{"compound": "Pd2Ge", "space_group": "I4/mmm", "system": "Bi substituting for Ge, 1 in 8", "method": "DFT (PBEsol)", "N(E) within ~0.4 eV of EF [states/eV per atom]": 0.358}
{"compound": "tetragonal BaAuIn2Ge", "space_group": "I4mm, no. 107", "system": "neutral In on the Au site, 25-atom supercell", "method": "DFT (PBEsol)", "N(E) within ~0.4 eV of EF [states/eV per atom]": 0.326}
{"compound": "SrNi10Au2B6", "space_group": "P1", "system": "far pair", "method": "DFT (PBEsol)", "N(E) within ~0.4 eV of EF [states/eV per atom]": 0.468, "E_int of the pair (< 0 for attraction) [eV]": 0.042}
{"compound": "SrPdSb", "space_group": "P63/mmc", "method": "LAK", "N(E) within ~0.4 eV of EF [states/eV per atom]": 0.712}
{"compound": "Rh3Cu", "space_group": "P-6m2", "method": "HISS", "N(E) within ~0.4 eV of EF [states/eV per atom]": 0.873}
{"compound": "L10 VIr", "system": "Mo on the vanadium site, 1 in every 16 substituted", "method": "DFT (PBEsol)", "N(E) within ~0.4 eV of EF [states/eV per atom]": 1.021}
{"compound": "HfTiPt9In", "space_group": "I4/mmm", "method": "DFT (PBEsol)", "N(E) within ~0.4 eV of EF [states/eV per atom]": 0.403, "mixing energy relative to Ti2Pt9In and Hf2Pt9In in the P4/mmm structure [meV per atom]": 5.906}
{"compound": "tetragonal SrPt3Ga4", "space_group": "P4/mmm, no. 123", "method": "HISS", "N(E) within ~0.4 eV of EF [states/eV per atom]": 0.325, "Voigt–Reuss–Hill shear modulus [GPa]": 23.37, "Hill-averaged Young's modulus [GPa]": 65.32, "elastic tensor component C11 [GPa]": 152.9, "elastic tensor component C12 [GPa]": 68.02, "elastic tensor component C13 [GPa]": 94.05}
{"compound": "cubic Ca3InO", "space_group": "Pm-3m, no. 221", "system": "Na on the Ca site, 16.7% Na doping", "method": "TASK", "N(E) within ~0.4 eV of EF [states/eV per atom]": 0.418}
{"compound": "orthorhombic TaWSe4", "space_group": "Pmma, no. 51", "system": "neutral W on the Se site (next to 2 Ta and 1 W), 24-atom supercell", "method": "HISS", "N(E) within ~0.4 eV of EF [states/eV per atom]": 0.199}
{"compound": "corundum-type vanadium sesquioxide", "system": "Mo on the vanadium site, 1 in every 16 substituted", "method": "r2SCAN meta-GGA", "remark": "doubtful", "N(E) within ~0.4 eV of EF [states/eV per atom]": 0.440, "spin polarization around the Fermi energy [%]": 96.45, "net μ_spin per cell [μ_B]": 27, "largest local magnetic moment (spin contribution) [μ_B]": 1.663}
{"compound": "Co5Cu3", "space_group": "Fmm2", "method": "r2SCAN meta-GGA", "N(E) within ~0.4 eV of EF [states/eV per atom]": 0.757, "spin polarization around the Fermi energy [%]": -63.24, "largest local magnetic moment (spin contribution) [μ_B]": 1.943}
{"compound": "tetragonal Tl2CuNiF6", "space_group": "P4/mmm, no. 123", "method": "DFT (PBEsol)", "remark": "not the ground state; doubtful", "N(E) within ~0.4 eV of EF [states/eV per atom]": 0.384, "spin polarization around the Fermi energy [%]": -16.47, "largest local magnetic moment (spin contribution) [μ_B]": 1.582}
{"compound": "orthorhombic TiMo5IrAg", "space_group": "Pmm2, no. 25", "system": "Pt on the Ag site, 1 in every 4 substituted", "method": "HSE06 hybrid DFT", "N(E) within ~0.4 eV of EF [states/eV per atom]": 0.717}
{"compound": "triclinic Ba8IrO2", "space_group": "P-1, no. 2", "system": "neutral interstitial O, 33-atom supercell", "method": "TASK", "remark": "doubtful: the average over energy may be far from the value at the Fermi level itself, and can even change the other way", "N(E) within ~0.4 eV of EF [states/eV per atom]": 0.664}
{"compound": "tetragonal Ba2SrMgO", "space_group": "P4/mmm, no. 123", "method": "HSE03", "N(E) within ~0.4 eV of EF [states/eV per atom]": 0.697}
{"compound": "Ba3Au4Cu2", "space_group": "C2/m", "method": "r2SCAN meta-GGA", "N(E) within ~0.4 eV of EF [states/eV per atom]": 0.394}
{"compound": "hexagonal Nb2WAlC2", "space_group": "P63mc, no. 186", "system": "Fe on the Al site, 1 in every 8 substituted", "method": "HSE06 hybrid DFT", "N(E) within ~0.4 eV of EF [states/eV per atom]": 0.274, "spin polarization around the Fermi energy [%]": -2.10, "net μ_spin per cell [μ_B]": 3.088, "largest local magnetic moment (spin contribution) [μ_B]": 3.249}
{"compound": "cubic Pd3Sb2S2", "space_group": "I213, no. 199", "system": "neutral Pd on the Sb site, 28-atom supercell", "method": "DFT (PBEsol)", "remark": "doubtful: this method may have relaxed the cell to another structure than the given one", "N(E) within ~0.4 eV of EF [states/eV per atom]": 0.351}
{"compound": "orthorhombic CaZn3In", "space_group": "Fmm2, no. 42", "method": "DFT (PBEsol)", "N(E) within ~0.4 eV of EF [states/eV per atom]": 0.432}
{"compound": "alpha-magnesium silver antimonide", "method": "HISS", "N(E) within ~0.4 eV of EF [states/eV per atom]": 0.026}
{"compound": "monoclinic La4InCl5", "space_group": "C2/m, no. 12", "system": "neutral vacant Cl site (site 2 of 3), 30-atom supercell", "method": "DFT (PBEsol)", "N(E) within ~0.4 eV of EF [states/eV per atom]": 0.637}
{"compound": "Li2BaCd2Ge2", "space_group": "R-3m", "method": "DFT-LDA", "N(E) within ~0.4 eV of EF [states/eV per atom]": 0.238}
{"compound": "TiNi2Si2", "space_group": "I4/mmm", "system": "neutral Ni vacancy, 25-atom cell", "method": "BEEF-vdW", "N(E) within ~0.4 eV of EF [states/eV per atom]": 0.642}